lithium niobium sulfide (Li3NbS4) (No. 215) | GGA-PBEsol | calculated minimum vertical band gap: 3.073 eV